Computed values

RPBE run on beta-nickel monoaluminide, Si(Al) defect (remark: not checked against measurements) finished: one third of the trace of the isotropic elastic dipole tensor, Tr(P)/3 (positive if the defect expands the lattice) = -2.1 eV
transition-state theory on PBEsol with r2SCAN+rVV10's prefactor run on a single Cu adatom at an A step (with a square microfacet), with Si in every second site of its edge, of Cu(111) (remark: the same calculation in r2SCAN+rVV10 missed its lab check on barriers; the added element's arrangement is assumed) finished: Γ_hop per path for step descent at 25 °C = 2.4e+07 s⁻¹, Γ_hop per path for step descent at 100 °C = 2.4e+08 s⁻¹, Γ_hop per path for step descent at 250 °C = 3.2e+09 s⁻¹, Γ_hop per path for step descent at 400 °C = 1.4e+10 s⁻¹
r2SCAN meta-GGA run on amorphous form of InGaZnO4, Ga atom (bonded to 4 O; 2.84 Å from the defect) at interstitial H (charge -1; as H on metal; nearest metals Zn at 1.7 Å, Zn at 1.7 Å, Ga at 2.8 Å, Zn at 3.4 Å and Ga at 3.5 Å) (remark: not checked against measurements; a learned potential made the glass; usually not the lowest form at this charge; includes a lasting rearrangement of the glass; without the cell's charged background, about 0.2 eV higher per unit of positive charge; with the core hole its sign may differ) finished: initial-state Ga 1s binding energy relative to the average for gallium in the defect-free film = -0.07 eV, initial-state ΔBE(Ga 1s) vs. the same atom without the defect = 0.13 eV
r2SCAN+rVV10 + SOC run on Bi_Sn in free-standing monolayer 1T-SnS2 (remark: such values missed their lab check) finished: charge-state transition level (+2/+1) referenced to the VBM = -0.87 eV, charge-state transition level (+2/+1) under the CBM = 2.83 eV, defect level ε(+2/+1) with respect to the vacuum level = -7.98 eV, charge-state transition level (+1/0) referenced to the VBM = 0.28 eV, donor ionization energy (+1/0) = 1.68 eV, defect level ε(+1/0) with respect to the vacuum level = -6.83 eV
a collision-limit estimate on PBE0-D3(BJ) run on gas-phase reaction [ScBr3]2 → 2 ScBr3 (remark: not checked against measurements) finished: log10 of an upper bound on the high-pressure rate constant in s⁻¹ at 200 °C = -2.3, log10 of an upper bound on the high-pressure rate constant in s⁻¹ at 300 °C = 1.4, log10 of an upper bound on the high-pressure rate constant in s⁻¹ at 400 °C = 4.1
binary-encounter-Bethe (BEB) theory on Hartree-Fock orbitals with an ωB97M-V threshold run on gaseous AuMe, name: methylgold (remark: not checked against measurements; Hartree-Fock's electronic state may differ from DFT's) finished: total cross section for ionization by electron impact at 70 eV = 9.19 Å², total cross section for ionization by electron impact at 100 eV = 9.00 Å², total cross section for ionization by electron impact at 200 eV = 7.30 Å², total cross section for ionization by electron impact at 500 eV = 4.39 Å², total cross section for ionization by electron impact at 1000 eV = 2.69 Å²
PBEsol + Landauer transport run on Mn-for-Si substitution at the (110) twin boundary of MnP-structure NiSi, solute coverage 1.47 atoms/nm² (remark: the same calculation in r2SCAN missed its lab check on pure metals' clean boundaries; what a magnetic solute adds depends strongly on the functional; may not be converged) finished: additional specific resistance due to the solute = 0.17 fΩ m², AR = 1.31 fΩ m², mean electron reflectivity = 44.8 %, area-normalised Landauer conductance, G/A = 0.3407 ×10¹⁵ S/m²
r2SCAN meta-GGA run on indium and tantalum co-doped ZrO2, monoclinic P21/c polymorph, 12.5% and 12.5% of cation sites respectively, stress-free, Zr24In4Ta4O64 SQS supercell, one configuration (remark: not checked against measurements) finished: E − E_Pca2_1 = -38.8 meV per formula unit